zircon-type NbBO4 by DFT-HSE06 => E_f -2.67 eV per atom
Hg3Ba3Sb4 (I-43d) by DFT-r2SCAN => E_f -0.77 eV per atom
Zr3AsS5 (C2/m) by r2SCAN+rVV10 => E_f -1.56 eV per atom
Mg3Ca2Li (R-3m) by DFT-r2SCAN => E_f -0.11 eV per atom
Mo6RuGe (Pm-3) by DFT-r2SCAN => E_f -0.03 eV per atom
TaCdS2 (P6_3/mmc) by rev-vdW-DF2 => E_f -0.84 eV per atom
Sr2HfZrSe2S4 (P21/m) by r2SCANh => E_f -2.06 eV per atom
CaNaBrCl4 (Pnma) by HSEsol => E_f -1.65 eV per atom
CsCl2F (R3m) by DFT-r2SCAN => E_f -1.52 eV per atom
Ta3BC2 (P-3m1) by DFT-r2SCAN => E_f -0.69 eV per atom
NbTa3Ti4Ga4O24 (Pm) by r2SCAN+rVV10 => E_f -2.92 eV per atom
fluorite-type tin dioxide by DFT-r2SCAN => E_f -1.59 eV per atom; vs lab value: SnO2 (rutile, P42/mnm): formation enthalpy = -138.8 kcal/mol
K3Na3Sc2In4O12 (P-3m1) by DFT-r2SCAN => E_f -2.25 eV per atom
RuSc2NiTe2 (I-42d) by r2SCAN+rVV10 => E_f -0.88 eV per atom
Ru4Sc3Th (R-3m) by DFT-r2SCAN => E_f -0.61 eV per atom
Cu2Y7P3S5 (P3m1) by DFT-r2SCAN => E_f -1.86 eV per atom